Calculated properties

Fe3Pt2Ni3 [Pmmm], neutral Fe vacancy (site 1 of 3), 32-atom cell / PBEsol / electronic density of states near the Fermi level (within about 0.4 eV): 0.889 states/eV per atom / near-EF spin polarization: -34.68 % / net μ_spin per cell: 41.87 μB / maximum spin magnetic moment on a single atom: 2.976 μB
BaMgAg [Pnma], substitutional Pb impurity at the Mg site (Pb_Mg), 1 out of 8 / PBEsol / electronic density of states near the Fermi level (within about 0.4 eV): 0.629 states/eV per atom
Mn7RuN8 [P4/mmm], long dopant–dopant distance / MS-PBEl (remark: not the ground state) / electronic density of states near the Fermi level (within about 0.4 eV): 0.495 states/eV per atom / near-EF spin polarization: 33.19 % / net μ_spin per cell: 50.61 μB / maximum spin magnetic moment on a single atom: 3.496 μB
Hf6PtIn2 [P-62m], neutral Hf-on-In antisite defect (Hf_In), 27-atom supercell / r2SCAN+SOC / electronic density of states near the Fermi level (within about 0.4 eV): 0.807 states/eV per atom
Ti2Rh4Ni2B [I4/mmm], substitutional vanadium impurity at the Ti site, 1 out of 8 / vdW-DF-C09 / electronic density of states near the Fermi level (within about 0.4 eV): 0.582 states/eV per atom
Y2PtZn5 [P21/m] / r2SCAN+D3(BJ)-ATM+SOC / electronic density of states near the Fermi level (within about 0.4 eV): 0.465 states/eV per atom
Co2Al5 [P63/mmc], substitutional Sb impurity at the Al site (Sb_Al) (next to 6 Al and 6 Co), 1 out of 20 / HSEsol (remark: doubtful: the average over energy may be far from the value at the Fermi level itself, and can even change the other way) / electronic density of states near the Fermi level (within about 0.4 eV): 0.235 states/eV per atom
MgGa3 [I4/mmm], Li substituting for Ga (site 1 of 2), 3.7% Li / optB88-vdW / electronic density of states near the Fermi level (within about 0.4 eV): 0.364 states/eV per atom